Computed values

| formula | space group | case | theory | remark | result |
|---|---|---|---|---|---|
| ordered InP$_{0.5}$As$_{0.5}$ | P-4m2 | - | DFT-HSE06 | - | calculated band gap 0.91 eV |
| ordered In$_{0.75}$Ga$_{0.25}$P | P-43m | uniaxially strained by -2% along [111] | DFT-PBEsol | - | mean atomic volume 23.7 Å³/atom |
| TaNb$_3$As$_2$P$_2$ | Cm | - | revPBE | doubtful: it includes the strain energy of another functional's geometry | E$_{form}$ -0.76 eV atom⁻¹ |
| ordered InTe$_{0.5}$S$_{0.5}$ | Fmmm | - | PET-MAD-S 1.6 (machine-learned potential) | without LO-TO splitting | highest phonon wavenumber at q = 0 (without LO–TO splitting) 309 cm-1 |
| L12 Cu$_3$Ag | Pm-3m | ε$_{biax}$ = +2% in the (001) plane, all other strains zero | PET-OMat-S (machine-learned potential) | - | E$_{strain}$ 7.880 meV/atom; mean in-plane stress (negative in compression) 4.588 GPa |
| Ba$_2$Y$_2$Ni$_4$O$_{11}$ | Cmmm | - | PBE+U | - | lattice constant a 7.869 Å; lattice constant b 15.31 Å; cell parameter along the c axis 3.832 Å |
| SrPb | Cmcm | uniaxially strained by +1% along [100] | MACE-MPA-0 (machine-learned potential) | - | E$_{strain}$ 0.524 meV/atom; uniaxial stress (+ tensile, − compressive) 0.456 GPa |
| Li$_2$TaNbO$_6$ | R3 | uniaxially strained by +1.6% along [0001] | mBJ | - | calculated minimum direct band gap 4.349 eV |
| Ge$_2$Si | C2/m | - | LAK | - | mean atomic volume 22.8 Å³/atom |
| ScMn$_5$Sn$_2$C$_2$ | I4/mmm | - | PW91 | doubtful: it includes the strain energy of another functional's geometry | E$_{form}$ -0.11 eV atom⁻¹ |
| Ga4Al2N3Sb3 | Cm | - | rSCAN | doubtful | N(E) within ~0.4 eV of E$_F$ 0.220 states/eV per atom |
| ordered Zr$_{0.5}$Ti$_{0.5}$Se$_2$ | I-4m2 | - | DFT-PBEsol | - | N(E) within ~0.2 eV of E$_F$ 0.261 states/eV per atom |